{"compound": "an antiparallel bilayer of SnSe2 sliding from AbC AcB to AbC BaC stacking", "system": "under a vertical pressure of 4 GPa, sites lettered from the bottom, anions in capitals", "method": "r2SCAN+rVV10", "remark": "not checked against measurements", "second-order 2D elastic constant C11 of a single sheet [N/m]": 70.6, "second-order 2D elastic constant C12 of a single sheet [N/m]": 17.3}
{"compound": "gaseous carbon monoxide (CO)", "system": "O atom (bonded to C), isolated, in vacuum", "method": "r2SCAN+rVV10", "length of the O–C bond [Å]": 1.13}
{"compound": "SrNi5P3", "space_group": "Cmcm, #63", "system": "r2SCAN cell and atomic positions, with b > c > a", "method": "HSE06 + Boltzmann transport with a constant mean free path", "remark": "not checked against measurements", "three-axis average of the transverse orbital MR at a field-mean free path product of 100 T nm [%]": 2.2, "three-axis average of the transverse orbital MR at a field-mean free path product of 1000 T nm [%]": 60, "orbital Δρ/ρ (B ∥ I, three-axis average, Bℓ = 100 T nm) [%]": 0.98, "orbital Δρ/ρ (B ∥ I, three-axis average, Bℓ = 1000 T nm) [%]": 17}
{"compound": "gas-phase ion-pair formation e⁻ + CuCp(PH3) → Cu(PH3)⁺ + Cp⁻ + e⁻", "method": "ωB97M-V//ωB97X-D3(BJ)", "remark": "not checked against measurements", "thermochemical threshold at 0 K [eV]": 7.56}
{"compound": "rutile-structured TiO2 with 2 yttrium substituted for titanium and 2 interstitially incorporated hydrogen per 8 formula units", "system": "lowest arrangement found, stress-free, space group Ima2, the ideal rutile cell's axes a ≤ b", "method": "PBEsol on r2SCAN+rVV10 geometries", "remark": "not checked against measurements", "average BEC of O along a [e]": -2.70, "average Z*_bb(O) [e]": -2.70, "site-averaged BEC of O along c [e]": -2.99, "average BEC of H along a [e]": 0.53, "average Z*_bb(H) [e]": 0.53, "site-averaged BEC of H along c [e]": 0.38}
{"compound": "amorphous SiO2 with 4.1 OH/nm²", "system": "bis(diethylamino)silane adsorbed on a full inhibitor layer of (dimethylamino)trimethylsilane (bound by SiMe3(NMe2) + H* → SiC3H9* + C2H7N; 2.8 per nm²), less one molecule per cell,, in-plane cell area 1.45 nm²", "method": "r2SCAN+rVV10", "remark": "one patch of a glass that a learned potential made; the slab has a lower form", "shortest H···H distance between the molecule and an inhibitor [Å]": 2.19, "z(Si, precursor) − z(top heavy atom, undisturbed layer) [Å]": 1.9, "net Bader charge on the adsorbed molecule [e]": 0.00}
{"compound": "titanium trialuminide", "space_group": "I4/mmm, #139", "system": "O bound to the Ti vacancy, O coordinated by 3 Al and 1 Ti", "method": "DFT (r2SCAN)", "O vibrational energy ħω (lowest of three modes, frozen host lattice) [meV]": 36, "second-lowest of the three local vibrational mode energies of O (host atoms fixed) [meV]": 57, "highest vibrational mode energy ħω of O (host atoms fixed) [meV]": 60}
{"compound": "the reaction SiHF3* → SiHF2* + F* on Si-terminated tetragonal MoSi2(112)", "method": "harmonic transition-state theory on rev-vdW-DF2", "remark": "this method missed its lab check on barriers", "log10 of the forward rate constant in s⁻¹ at 200 °C": 3.3, "log10 of the forward rate constant in s⁻¹ at 300 °C": 4.7, "log10 of the forward rate constant in s⁻¹ at 400 °C": 5.7, "log10 of the reverse rate constant in s⁻¹ at 300 °C, per site at unit coverages": -1.7, "log10 of the reaction probability per gas-surface collision at 300 °C": -8.6}
{"compound": "pseudomorphic Zn on TiN(111), with a full layer of O in the places of the next N", "method": "rev-vdW-DF2", "remark": "the same calculation in r2SCAN+rVV10 missed its lab check on wetting; an idealized termination", "energy change per atom on transferring metal from its unstrained bulk to monolayer 1 (negative when it wets) [eV]": 0.24, "layer 2 addition energy per atom, relative to the equilibrium bulk metal [eV]": 0.15, "layer 3 addition energy per atom, relative to the equilibrium bulk metal [eV]": 0.08, "first-monolayer wetting energy per unit area relative to the bulk metal (negative = wetting) [J m-2]": 0.49, "adsorption energy per atom of the first monolayer, free-atom reference (positive = exothermic) [eV]": 0.87}
{"compound": "glassy ZrSiO4", "system": "reaction Si-O + H2O → Si-OH + H-O of one molecule with one Si-O bond, attack on Si in one SiO4 unit, breaking a representative 1.58 Å bond to the O that bridges 1 Si and 1 Zr at 140°", "method": "r2SCAN on r2SCAN+rVV10 geometries", "remark": "barely checked against measurements; a learned potential made the glass; other bonds change too; probably about 0.2 eV too low, to judge by coupled cluster on molecules; the search is unsure in glasses with a metal; the attacked bond doesn't fully break", "TS energy (relative to the isolated molecule and bare glass) [eV]": 1.32}
{"compound": "the reaction Pt(CH3)3* → Pt(CH3)2* + CH3* on Pt(111)", "method": "harmonic transition-state theory on optB88-vdW//rev-vdW-DF2", "remark": "the same calculation in rev-vdW-DF2 missed its lab check on barriers", "log10 of the forward rate constant in s⁻¹ at 200 °C": 5.6, "log10 of the forward rate constant in s⁻¹ at 300 °C": 6.8, "log10 of the forward rate constant in s⁻¹ at 400 °C": 7.7, "log10 of the reverse rate constant in s⁻¹ at 300 °C, per site at unit coverages": 3.7}
{"compound": "clean Si0.75Ge0.25(001)-(2×1) surface, pseudomorphically strained to Si (−1.0% strain)", "system": "reaction GeH4(g) → GeH3* + H* (dissociative adsorption) at the two atoms of one dimer (bare Ge and bare Ge), in-plane supercell area 2.36 nm²", "method": "transition-state theory on RPBE//r2SCAN+rVV10", "remark": "r2SCAN+rVV10 missed its lab check on barriers; one random arrangement of the alloy", "log10(rate/s⁻¹) per free site from the gas at 1 Torr, 400 °C": -2.8, "log10(rate/s⁻¹) per free site from the gas at 1 Torr, 600 °C": -1.4, "log10(rate/s⁻¹) per free site from the gas at 1 Torr, 800 °C": -0.5, "log10(rate/s⁻¹) per free site from the gas at 1 Torr, 1000 °C": 0.2}
{"compound": "Hf-doped InGaZnO4 (R3m, 25% of Zn sites substituted, 3.1×10²¹ cm⁻³)", "system": "crystal with separate Ga and Zn layers, neutral dopants in a periodic supercell, undoped r2SCAN lattice parameters, without SOC", "method": "DFT (r2SCAN)", "remark": "not checked against measurements", "E_F − E_CBM of the pure host at equal electron concentration with a homogeneous compensating background charge [eV]": 2.722}
{"compound": "gas-phase ligand exchange Rh(CH2CHCHCH2)Cp + AlCl3 → Rh(CH2CHCHCH2)Cl + AlCpCl2", "method": "ωB97M-V//ωB97X-D3(BJ)", "remark": "not checked against measurements", "H(TS) − ΣH(isolated starting reactants) at 298 K for step 1 of 2 on the singlet path [kJ mol⁻¹]": -10.4}
{"compound": "bare TiC(100) slab", "system": "reaction MoCl5 → MoCl4* + Cl*, at a gas pressure of 10 Pa, in a 1.21 nm² simulation cell", "method": "transition-state theory on r2SCAN+rVV10", "remark": "this method missed its lab check on sticking probabilities; the product can fall back, so it assumes a further step that takes 1 s", "common logarithm of the net per-site reaction rate in s⁻¹ at 150 °C, competition from other reactions ignored": 0.5, "common logarithm of the net per-site reaction rate in s⁻¹ at 250 °C, competition from other reactions ignored": 2.6, "common logarithm of the net per-site reaction rate in s⁻¹ at 350 °C, competition from other reactions ignored": 2.5, "common logarithm of the net per-site reaction rate in s⁻¹ at 450 °C, competition from other reactions ignored": 2.2}
{"compound": "clean (100) surface of silicon with p(2×2) ordering of buckled dimers", "system": "surface Si atom (bonded to 3 Si, and to N of the adsorbate; 0.4 Å below the adsorbate-free surface's top heavy atom; one of 2 alike) beside intact adsorbed Zr(NMe2)4, at a coverage of 0.85/nm²", "method": "HSE06 ΔSCF on r2SCAN+rVV10 geometries", "remark": "its lab check passed, but had no case like this", "Si 2p3/2 core-electron binding energy (CEBE) from the adsorbate-free substrate's vacuum level on a scale anchored to one measured line [eV]": 104.80, "E_B(Si 2p3/2) − E_B(substrate Si 2p3/2) [eV]": 0.51}
{"compound": "InGaZnO4 quenched into the amorphous state at 270 K ps⁻¹", "system": "In atom (bonded to 5 O at 2.12 to 2.19 Å), pristine, quenched model 1", "method": "LAK on r2SCAN geometries", "remark": "such values missed their lab check, which had only other elements; a learned potential made the glass; the sign means little, as η is near 1", "C_Q(¹¹⁵In) [MHz]": -170}
{"compound": "gas-phase dissociation Ti(OEt)4⁺ → Ti(OEt)3 + OEt⁺ (rearranged)", "method": "ωB97M-V//ωB97X-D3(BJ)", "remark": "not checked against measurements", "energy change on dissociation at 0 K [eV]": 1.54}
{"compound": "hafnium zirconate", "space_group": "Pc, #7", "system": "oxygen-site nitrogen (NO), polar orthorhombic phase, Hf and Zr in alternate (001) planes, charge -1, on the O site with 2 Hf at 2.12 to 2.24 Å and 2 Zr at 2.15 to 2.26 Å, atom: Hf with 6 O at 2.05 to 2.25 Å and 1 N at 2.09 Å, 2.1 Å from the defect", "method": "DFT (r2SCAN)", "net Bader charge on Hf in the ground state [e]": 2.61, "Δq_Bader(Hf) relative to the pristine bulk [e]": -0.05}
{"compound": "bare Mo(110) versus methylated amorphous SiO2 (a model of SiOCH), with 2.8 Si-CH3 and 1.4 OH per nm²", "system": "initial uptake of MoCl5 after the inhibitor pyridine (100 Pa; a layer with a one-molecule gap in each cell wherever it stays), precursor at 10 Pa", "method": "transition-state theory on rev-vdW-DF2//r2SCAN+rVV10 (no better than guessing on published processes)", "remark": "this method missed its lab check on sticking probabilities; first steps on ideal surfaces, not a film's selectivity; one patch of a glass that a learned potential made; the slab may have a lower form; this approach missed its lab check on selectivity; uptake on Mo(110) may be too high", "log10[uptake rate on Mo(110) / uptake rate on SiOCH] at 250 °C": 4.2, "log10[uptake rate on Mo(110) / uptake rate on SiOCH] at 400 °C": 4.2}
{"compound": "uncovered (111) face of rhodium", "system": "Cl atom (bonded to B, and to Rh of the surface; one of 3 alike) of intact adsorbed BCl3, at a coverage of 1.01/nm²", "method": "r2SCAN on r2SCAN+rVV10 geometries", "remark": "at best metastable, as a reacted form is lower", "net Bader charge of the chlorine atom in the ground state [e]": -0.61, "Cl Bader charge (core-hole state, incl. hole charge) [e]": -0.05, "Bader electrons gained by the adsorbate upon core-hole creation (overestimates the charge transfer)": 0.61}
{"compound": "cubic aluminum monophosphide", "system": "interstitial molybdenum atom (Mo_i)", "method": "DD-RSH-CAM", "shortest Mo–Al bond length, q = +3 [Å]": 2.63, "shortest Mo–Al bond length, q = +2 [Å]": 2.52, "shortest Mo–Al bond length, q = +1 [Å]": 2.50, "shortest Mo–Al bond length, q = 0 [Å]": 2.48}
{"compound": "gaseous GeF(OH)3⁻", "system": "doublet, anion of: fluorotrihydroxygermane", "method": "ωB97X-D3(BJ)", "widest O–Ge–O angle [deg]": 111}
{"compound": "β-trisilicon tetranitride", "space_group": "P63/m, #176", "system": "silicon-site chromium (CrSi), charge +1, spin 1/2, about Cs symmetry, nucleus: Si with 4 N at 1.72 to 1.76 Å, 2.96 Å from the atom with the most spin, mean of 2 alike", "method": "DD-PBE0 on HSE06 geometries", "remark": "the isotropic part lacks core polarization", "isotropic hyperfine interaction with the ²⁹Si nucleus [MHz]": -19.0, "²⁹Si dipolar hyperfine coupling T (A∥ = a_iso + 2T) [MHz]": -1.81}